Task: estimate the r2SCAN+rVV10 result for MeOH adsorbed on bare rutile TiO2(110) (coverage 0.87 per nm², intact).
Answer: shortest bond from adsorbate O to surface Ti 2.15 Å, r_min(H···O), hydrogen bond O–H···O with adsorbate as H donor 1.82 Å, maximum adsorption-induced O–H bond length change 0.028 Å, maximum adsorption-induced C–O bond length change 0.017 Å and maximum adsorption-induced C–H bond length change -0.006 Å

Q: What does vdW-DF2 give for EtOH adsorbed on bare TiN(100) (coverage 0.86 per nm², intact)?
A: The shortest bond from adsorbate O to surface Ti is 2.34 Å.

Q: What does rev-vdW-DF2 give for H2O on Si-terminated C54-TiSi2(111)?
A: The shortest O–Ti bond length between adsorbate and surface is 2.40 Å and the O–H bond distance in the adsorbate is 0.98 Å.